Computed values

[DFT-r2SCAN] tetragonal Ba2O2Se2Sn [I4/mmm]: ν of the strongest IR band = 192 cm-1, highest infrared intensity among the vibrational modes = 1517 km/mol, combined IR intensity of all vibrational modes = 4172 km/mol, highest polar LO phonon frequency = 402 cm-1
[DFT-r2SCAN] monoclinic BaI2O6 [C2/c] (remark: without LO-TO splitting): ω_max(Γ) = 805 cm-1
[r2SCAN+U] 9R-CsF3Ni: calculated E_g^dir = 5.00 eV
[DFT-r2SCAN] orthorhombic HgS3Zn2 [Fdd2]: highest polar LO phonon frequency = 338 cm-1
[r2SCAN+rVV10] trigonal HfSe6Zr2 [P-3m1], evaluated at temperature T = 300 K: median speed of heat-carrying phonons along the lowest-κ direction = 1.4 km s⁻¹, median heat-carrier lifetime in the least thermally conductive direction = 45 ps
[DFT-r2SCAN] RuIrO4 [Cmmm]: rms vibrational amplitude of ruthenium along a single axis at T = 298 K = 0.047 Å, rms vibrational amplitude of iridium along a single axis at T = 298 K = 0.044 Å, rms vibrational amplitude of oxygen along a single axis at T = 298 K = 0.063 Å
[r2SCAN+rVV10] rhombohedral As2CaIn2 [R-3m]: average vibrational frequency of the calcium atoms = 159 cm-1, average vibrational frequency of the indium atoms = 115 cm-1, average vibrational frequency of the arsenic atoms = 153 cm-1
[r2SCAN+U] Mn(CO3)2 [P21/c], at 600 K: upper cut-off frequency enclosing 50% of the integrated spectral thermal conductivity κ(ω) = 83 cm-1, upper cut-off frequency enclosing 90% of the integrated spectral thermal conductivity κ(ω) = 249 cm-1
[r2SCAN+rVV10] alpha-La2S3, evaluated at temperature T = 600 K: cubic anharmonic force as a percentage of the harmonic force at classical thermal displacements = 22, percentage contribution of four-phonon processes to the scattering of heat-carrying phonons = 8, coherences' conductivity κ_C as a percentage of total lattice thermal conductivity = 17
[DFT-r2SCAN] monoclinic Cl3H2Rb [C2/c] (remark: without LO-TO splitting): ω_max(Γ) = 1923 cm-1
[r2SCAN+U and HSE06] rhombohedral Ba4CoO12Re2 [R-3m]: ε(0) = 22.0
[r2SCAN + SOC] Zn3In2S6 [P3m1] (remark: The undoped crystal's own electrons and holes change the coefficient by 10 μV/K or more up to 10¹⁹ per cm³ at 600 K and up to 10¹⁹ at 900 K, and the second set's often at heavier doping and lower temperature too. Those values, of which some even have their sign reversed, hang on the gap, and on giving electrons and holes the same relaxation time. r2SCAN usually makes a gap too narrow. HSE06 gives these bands a gap of 0.74 eV): n_i at 300 K = 1.9e+16 cm^-3, n_i at 600 K = 1.2e+18 cm^-3, n_i at 900 K = 6.6e+18 cm^-3
[r2SCAN+rVV10] monoclinic Al2Cu2STe3 [C2]: constant-volume specific heat (Cv, 298 K) = 0.309 kJ/(kg K)
[r2SCAN+U] åkermanite-type Ba2Ge2MnO7, evaluated at temperature T = 300 K: cubic anharmonic force as a percentage of the harmonic force at classical thermal displacements = 17, percentage contribution of four-phonon processes to the scattering of heat-carrying phonons = 13, coherences' conductivity κ_C as a percentage of total lattice thermal conductivity = 18
[DFT-r2SCAN] DyAl2 [Fd-3m]: superconducting gap Δ neglecting 4f magnetic moments = 0.20 meV, relative width of the SC gap distribution (4f moments ignored) = 23 %, λ_L (no 4f moments) = 66 nm, superconducting ξ with 4f magnetism excluded = 260 nm, phonon-enhanced Sommerfeld coefficient = 7.6 mJ/(K² mol of formula units), DOS at E_F summed over both spin channels = 0.72 per eV per atom
[r2SCAN+U] Mg2MoO4 [P4122]: calculated E_gap = 1.75 eV
[DFT-r2SCAN] stannite-type Cu2MnS4Sn, evaluated at temperature T = 300 K: phonon thermal conductivity = 6.7 W m⁻¹ K⁻¹, κ_lat without phonon-isotope scattering = 6.7 W m⁻¹ K⁻¹, lattice thermal conductivity at a crystallite size of 100 nm = 3.1 W m⁻¹ K⁻¹, lattice thermal diffusivity (D_lat) = 3.6 mm²/s, volumetric specific heat at constant volume = 1.87 MJ/(m³ K), anharmonic phonon linewidth as a percentage of phonon frequency (weighted by heat capacity) = 2.2
[r2SCAN+rVV10] rhombohedral CoI12Tb7 [R-3], evaluated at temperature T = 300 K: cubic anharmonic force as a percentage of the harmonic force at classical thermal displacements = 20, percentage contribution of four-phonon processes to the scattering of heat-carrying phonons = 7, coherences' conductivity κ_C as a percentage of total lattice thermal conductivity = 11
[r2SCAN+rVV10] orthorhombic BeCdTe2 [Pna2_1]: rms vibrational amplitude of cadmium along a single axis at T = 298 K = 0.128 Å, rms vibrational amplitude of beryllium along a single axis at T = 298 K = 0.114 Å, rms vibrational amplitude of tellurium along a single axis at T = 298 K = 0.103 Å
[DFT-r2SCAN] triclinic Li2O8W2Zn [P-1], evaluated at temperature T = 300 K: phonon thermal conductivity = 3.2 W m⁻¹ K⁻¹, κ_lat without phonon-isotope scattering = 3.3 W m⁻¹ K⁻¹, lattice thermal conductivity at a crystallite size of 100 nm = 2.6 W m⁻¹ K⁻¹, lattice thermal diffusivity (D_lat) = 1.1 mm²/s, volumetric specific heat at constant volume = 2.93 MJ/(m³ K), anharmonic phonon linewidth as a percentage of phonon frequency (weighted by heat capacity) = 3.1
[DFT-r2SCAN] tetragonal BiGaNi2Zr2 [I-42d]: high-frequency dielectric constant ε_∞ = 20.5, lattice contribution to the permittivity ε_latt = 5.64, n = 4.53, Δn = 0.008, sub-gap reflectivity R = 0.407, electronic part of the polarisability (α_el) = 23.1 Å³ per formula unit
[DFT-r2SCAN] La2Cu2O2SeS [P4mm] (remark: signs depend on the cell's orientation): electrooptic constant r51 = 1.64 pm/V, electrooptic constant r33 = 0.73 pm/V, electrooptic constant r13 = 0.05 pm/V
[DFT-r2SCAN] α-GaLiO2, evaluated at temperature T = 300 K: intragrain lattice thermal conductivity along a for a grain size of 100 nm = 10 W m⁻¹ K⁻¹, κ_L along b in a single 100 nm grain = 10 W m⁻¹ K⁻¹, c-axis κ_ph within one 100 nm crystallite = 4.2 W m⁻¹ K⁻¹
[r2SCAN + SOC] BiAlTeO6 [P-31c], holes: Seebeck coefficient at 300 K and a carrier concentration of 1e+18 cm⁻³ = 498 μV/K, Seebeck coefficient at 300 K and a carrier concentration of 1e+19 cm⁻³ = 303 μV/K, Seebeck coefficient at 300 K and a carrier concentration of 1e+20 cm⁻³ = 129 μV/K, Seebeck coefficient at 300 K and a carrier concentration of 1e+21 cm⁻³ = 59 μV/K